[WC] indium monobismuthide (P4/nmm, no. 129), +0.8% biaxial strain in the (001) plane: mean Fermi velocity = 6.672 10⁵ m/s
[PBEsol] Ca2PtPd (Fm-3m) (remark: doubtful): mean Fermi velocity = 5.352 10⁵ m/s
[AM05] InY₂P (R3̄m, no. 166): mean Fermi velocity = 4.760 10⁵ m/s
[r2SCAN] ZnMgSc₂ (P4/mmm, no. 123) (remark: doubtful): mean Fermi velocity = 2.289 10⁵ m/s